{"formula": "reaction Ir(CH2CHCHCH2)(Cp)* → Ir(cyclo[CCHCHCHCH])(CH2CHCHCH2)* + H* on Ir(211)", "xc": "rev-vdW-DF2", "remark": "this method missed its lab check", "ETS − EIS, with the adsorbed reactant as initial state [eV]": 0.31, "transition-state energy referenced to the vapour-phase reactant [eV]": -4.16}
{"formula": "H atom transfer from adsorbed CH3CH2CH3 to the Al-terminated NiAl(100) surface, leaving CH3CH2CH2*", "xc": "RPBE//rev-vdW-DF2", "remark": "the reactant is unbound in this method, so this means little", "ETS − EIS, with the adsorbed reactant as initial state [eV]": 1.14}
{"formula": "*SiHF → *SiH + *F over Pt(111)", "xc": "optB88-vdW//rev-vdW-DF2", "remark": "the same calculation in rev-vdW-DF2 missed its lab check; the saddle has no imaginary mode on a rigid slab", "ETS − EIS, with the adsorbed reactant as initial state [eV]": 1.81}
{"formula": "reaction SiCl4* → SiCl3* + Cl* on Si-terminated C54-TiSi2(111) precovered with 3.3 (Cp) per nm²", "case": "in-plane cell area 1.82 nm²", "xc": "RPBE//rev-vdW-DF2", "remark": "the reactant is unbound in this method, so this means little", "ETS − EIS, with the adsorbed reactant as initial state [eV]": 1.93}
{"formula": "the reaction CoCl2* → CoCl* + Cl* on Si-terminated CoSi2(111) precovered with 16.1 Si per nm²", "case": "1.12 nm² cell", "xc": "optB88-vdW//rev-vdW-DF2", "remark": "the same calculation in rev-vdW-DF2 missed its lab check on clean surfaces' barriers; it may split as it lands", "ETS − EIS, with the adsorbed reactant as initial state [eV]": 0.77}
{"formula": "the reaction Mo((CH3)3CN)2(N(CH3)2)2* → Mo((CH3)3CN)(N(CH3)2)2* + (CH3)3CN* on Mo(110) precovered with 14.3 Al per nm²", "case": "1.75 nm² cell", "xc": "RPBE//rev-vdW-DF2", "remark": "the saddle has no imaginary mode on a rigid slab; the reactant is unbound in this method, so this means little", "ETS − EIS, with the adsorbed reactant as initial state [eV]": 0.71}
{"formula": "SiH3Cl* → SiH3* + Cl* on Ru/Si-terminated CsCl-type RuSi(110) with 13.4 O/nm² preadsorbed", "case": "in-plane cell area 0.97 nm²", "xc": "optB88-vdW//rev-vdW-DF2", "remark": "the same calculation in rev-vdW-DF2 missed its lab check on clean surfaces' barriers; the surface itself rearranges; the layer rearranges into a lower form than its reference; it may split as it lands; the layer has a lower arrangement that the search missed; the barrier may be too high, as the path starts above the reactants' lowest state; counts from the reactant's rearranged layer; the top may be too high, as its layer is in a higher form than the reactant's; may include a further rebuilding of the surface", "ETS − EIS, with the adsorbed reactant as initial state [eV]": 2.81}
{"formula": "reaction CH4* → CH3* + H* on Si-terminated PtSi(011) (axes b < a < c) precovered with 3.8 CH3 per nm²", "case": "in-plane cell area 1.58 nm²", "xc": "rev-vdW-DF2", "remark": "this method missed its lab check on clean surfaces' barriers", "ETS − EIS, with the adsorbed reactant as initial state [eV]": 1.40, "reverse activation energy relative to the separately adsorbed products [eV]": 2.34, "transition-state energy referenced to the vapour-phase reactant [eV]": 1.23, "TS energy shift, covered minus clean surface, gas-referenced [eV]": 0.14}
{"formula": "the reaction Al(N(CH3)2)F2* → Al(N(CH3)2)F* + F* on Al-terminated Ni2Al3(10-11)", "xc": "optB88-vdW//rev-vdW-DF2", "remark": "the same calculation in rev-vdW-DF2 missed its lab check", "ETS − EIS, with the adsorbed reactant as initial state [eV]": 0.56, "transition-state energy referenced to the vapour-phase reactant [eV]": -2.45}
{"formula": "reaction NiCp2* → Ni(cyclo[CCHCHCHCH])(Cp)* + H* on Ni/Si-terminated NiSi(111) precovered with 2.6 N(CH3)2 per nm²", "case": "in-plane cell area 1.54 nm²", "xc": "rev-vdW-DF2", "remark": "this method missed its lab check on clean surfaces' barriers", "ETS − EIS, with the adsorbed reactant as initial state [eV]": 0.77, "TS energy shift, covered minus clean surface, gas-referenced [eV]": 0.55}
{"formula": "surface reaction Mo(NH2)(PF3)3(ads) → Mo(PF3)3(ads) + NH2(ads) on Mo/N-terminated β-Mo2N(001)", "xc": "optB88-vdW//rev-vdW-DF2", "remark": "the same calculation in rev-vdW-DF2 missed its lab check", "ETS − EIS, with the adsorbed reactant as initial state [eV]": 1.02}
{"formula": "the reaction Rh(acac)(cod)* → Rh(CH3C(O)CHC(CH2)O)(cod)* + H* on Rh(211) precovered with 11.2 B per nm²", "case": "1.78 nm² cell, acac: acetylacetonate, cod: 1,5-cyclooctadiene", "xc": "RPBE//rev-vdW-DF2", "remark": "the surface itself rearranges; the reactant is unbound in this method, so this means little", "ETS − EIS, with the adsorbed reactant as initial state [eV]": 0.63}
{"formula": "the reaction SiH2SiH2* → 2 SiH2* on Si-terminated ZrSi2(021) (axes c < a < b)", "xc": "RPBE//rev-vdW-DF2", "remark": "a much lower path may exist", "ETS − EIS, with the adsorbed reactant as initial state [eV]": 1.46}
{"formula": "reaction SiH3Cl* → SiH3* + Cl* on Si-terminated tetragonal MoSi2(112) precovered with 3.6 (Cp) per nm²", "case": "in-plane cell area 1.65 nm²", "xc": "rev-vdW-DF2", "remark": "this method missed its lab check on clean surfaces' barriers; the barrier may be too high, as the path starts above the reactants' lowest state; the layer rearranges into a higher form than its reference, and a lower one may exist; the search may have missed a lower arrangement of the layer", "ETS − EIS, with the adsorbed reactant as initial state [eV]": 1.24, "transition-state energy referenced to the vapour-phase reactant [eV]": 0.94}
{"formula": "decomposition of adsorbed Hf(HF)NF to adsorbed HfNF and adsorbed HF on Hf/N-terminated HfN(100)", "xc": "r2SCAN+rVV10//rev-vdW-DF2", "remark": "the same calculation in rev-vdW-DF2 missed its lab check; freeing the products takes more than this barrier; a reactant or product has no intact minimum", "ETS − EIS, with the adsorbed reactant as initial state [eV]": 0.43}
{"formula": "the reaction AlH(CH3)2* → AlH(CH3)* + CH3* on Al/Ir-terminated IrAl(110) precovered with 7.8 Cl per nm²", "case": "1.02 nm² cell", "xc": "RPBE//rev-vdW-DF2", "remark": "an adsorbed state may be short-lived; it may split as it lands; the saddle has no imaginary mode on a rigid slab; the surface itself rearranges; the layer rearranges into a higher form than its reference, and a lower one may exist; the barrier may be too low, as DFT didn't follow the whole path", "ETS − EIS, with the adsorbed reactant as initial state [eV]": 1.00}